Calculated properties

[HSE06 hybrid DFT] diamond cubic silicon, hydrogen–oxygen complex (H_i–O_i), charge 0, spin 1/2, about Cs symmetry, nucleus: H with 2 Si at 1.56 to 1.72 Å, part of the defect, 1.72 Å from the atom with the most spin (remark: this charge is never the stable one; probably depends on the cell's size): principal ¹H hyperfine value (smallest in size) = -10.1 MHz, principal ¹H hyperfine value (middle in size) = -35.3 MHz, principal ¹H hyperfine value (largest in size) = -36.1 MHz
[r²SCAN+rVV10] ferroelectric orthorhombic (Pca2_1) HfO2 with 1.56% uncompensated oxygen vacancies (per O site), single-domain (111)-oriented film, +2% biaxial strain, Hf32O63 supercell, axis 1 along the long axis, axis 3 along the polarization referenced to fluorite (remark: not checked against measurements): elastic constant C11 = 334 GPa, elastic constant C22 = 392 GPa, elastic constant C33 = 382 GPa, elastic constant C23 = 116 GPa, elastic constant C13 = 87 GPa, elastic constant C12 = 119 GPa
[harmonic transition-state theory on rev-vdW-DF2] surface step MoBr2* + H* → MoBr* + HBr* on the (321) face of molybdenum (remark: this method missed its lab check on barriers; the path may rise further; only an estimate, as no saddle converged): log10 of the forward rate constant in s⁻¹ (200 °C, per site at unit coverages) = -18.3, log10 of the forward rate constant in s⁻¹ (300 °C, per site at unit coverages) = -12.4, log10 of the forward rate constant in s⁻¹ (400 °C, per site at unit coverages) = -8.2, log10 of the backward rate constant in s⁻¹ (300 °C, per site at unit coverages) = 8.4
[r²SCAN ΔSCF on r²SCAN+rVV10 geometries] bare Pnma-NiSi(010) (shortest cell edge along b), C atom (bonded to 3 H and C; one of 2 alike) of intact adsorbed iPrOH, coverage 0.89 × 10¹⁴ cm⁻² (remark: not checked against measurements; the thin slab distorts; the surface is metastable, as it has a lower form): initial-state part of the C 1s shift (relative to C bonded to 3 H and C in gaseous iPrOH, after adding the adsorbate-free surface's work function) = 1.51 eV